crystal  symmetry  case  theory  remark  result  experimental value
Sc2Pt3Si2  Pbam  neutral Si interstitial, 28-atom cell, μi = μi(pure element)  PET-OMat-S (machine-learned potential)  -  E_form 2.69 eV  -
Cu2H  C2/m  neutral interstitial B, supercell of 36 atoms, under hydrogen-rich conditions  MACE-MPA-0 (machine-learned potential)  -  E_form 2.26 eV  -
pyrite-type HAlO2  -  N-for-O substitution, substitution level 1/16  GGA-PBEsol  -  ΔE_sub 5.40 eV  -
Ga2AlP3  -  (010)-oriented slab, slab thickness ca. 12 Å, Miller indices {110} in the underlying cubic lattice, N substitution at the outermost P positions  r²SCAN  -  IP 5.08 eV  -
platinum(110)  Fm-3m  thickness t = 6.9 Å  GGA-PBE  -  vacuum work function 5.10 eV  work function 5.5 eV (single crystal, (110) face)
TiSnSe4  C2/m  -  PBE+D3(BJ)  -  unit-cell parameter a 13.32 Å; cell length b 3.629 Å; length of lattice vector c 6.609 Å; ρ_calc 5.758 g cm⁻³; average distance from each atom to its closest neighbor 2.597 Å; β (conventional cell) 119.4 °  -
Si3C  -  (11-20)-oriented slab, slab thickness of about 8 Å  DFT-LDA  -  calculated VBM–CBM gap 0.00 eV  -
In5NP3As(010)  Imm2  thickness t = 8.2 Å  r²SCAN+D3(BJ)  -  surface formation energy 0.82 J/m2  -
GaAlPSb  R3m  neutral Ga vacancy, 28-atom cell, from the pure elements  GGA-PBEsol  doubtful: it includes the strain energy of another functional's geometry  E_form 1.97 eV  -
PbCd4Se5  Imm2  -  RPBE  doubtful: it includes the strain energy of another functional's geometry  E_form -0.51 eV per atom  -
ordered In0.375Al0.625N  Pm  neutral N monovacancy (site 2 of 8), 32 atoms per supercell  GGA-PBEsol  -  calculated widest DOS gap near the Fermi level EF 1.916 eV; calculated energy gap between occupied and unoccupied states 0.000 eV  -
InGa2Al3P6  P31m  -  GFN1-xTB (tight binding)  -  isotropic shear modulus μ (Hill approximation) 34.41 GPa; aggregate Young's modulus Y (VRH) 88.86 GPa; highest Γ-point phonon frequency of the simulation cell 374.0 1/cm; mixing energy relative to InAlP2 and GaAlP2 in the P3m1 structure -41.16 meV per atom; Poisson's ratio (Voigt–Reuss–Hill average) 0.291; Vickers hardness (empirical model) 5.196 GPa  -
Zr3WO8  P-4m2  -  PET-OMat-S (machine-learned potential)  -  elastic constant C44 56.92 GPa; highest Γ-point phonon frequency of the simulation cell 648.8 1/cm; Poisson's ratio (Voigt–Reuss–Hill average) 0.281; vL (polycrystal) 6.554 km/s; polycrystalline transverse sound velocity 3.615 km/s; elastic Debye temperature θD 535.7 K  -
ordered Ge0.25Sn0.375Si0.375  R3m  -  PET-OMAD-S (machine-learned potential)  -  elastic constant C44 26.12 GPa; highest Γ-point phonon frequency of the simulation cell 366.0 1/cm  -
Pd2GeSi  Pmn21  (100) surface, 3.5 Å film  GGA-PBEsol  -  surface formation energy 1.34 J/m2  -
Y2Pt2SiTe  R3m  -  GGA-PBEsol  -  electronic DOS in a window of about ±0.4 eV centered on the Fermi energy 0.106 states/eV per atom  -